Calculated properties

We ran r2SCAN meta-GGA on KPuO₆As in P1̄ and found that its volume per atom is 17.8 Å³/atom.

We ran r2SCAN meta-GGA on FeKIO₆ in P312 and found that its volume per atom is 14.7 Å³/atom.

When ZnCo₂V in Fm3̄m is calculated with r2SCAN meta-GGA, the volume per atom is 11.7 Å³/atom.

When RuRbFr₂F₆ in Fm3̄m is calculated with r2SCAN meta-GGA, the volume per atom is 20.5 Å³/atom.

We ran r2SCAN meta-GGA on HfLa₂SrO₆ in R3 and found that its volume per atom is 15.9 Å³/atom.

When La₃As₂Te in Immm is calculated with r²SCAN+rVV10, the volume per atom is 30.8 Å³/atom.

When RbV2IO8 in C2/m is calculated with r2SCAN meta-GGA, the volume per atom is 17.4 Å³/atom.

When IrRhBa₂ in Amm2 is calculated with r2SCAN meta-GGA, the volume per atom is 30.7 Å³/atom.

We ran r2SCAN meta-GGA on NpCa₂O₅ in C2/c and found that its volume per atom is 15.0 Å³/atom.

We ran r2SCAN meta-GGA on TaTiS₃ in P2₁/m and found that its volume per atom is 17.7 Å³/atom.

When Ag₃Te₂ in Ibam is calculated with r2SCAN meta-GGA, the volume per atom is 24.1 Å³/atom.

When ZnAu₂LaSi in I4̄m2 is calculated with r2SCAN meta-GGA, the volume per atom is 20.4 Å³/atom.

When Pd₂Ni₂Zr₂HfSb₄ in Pm is calculated with r2SCAN meta-GGA, the volume per atom is 19.9 Å³/atom.

We ran r2SCAN meta-GGA on MgCa₂Sr in P4/mmm and found that its volume per atom is 40.5 Å³/atom.

We ran r2SCAN meta-GGA on SrCm₂F₈ in C2/m and found that its volume per atom is 14.4 Å³/atom.

When Ba2PtSn3 in Pmm2 is calculated with r2SCAN meta-GGA, the volume per atom is 33.2 Å³/atom.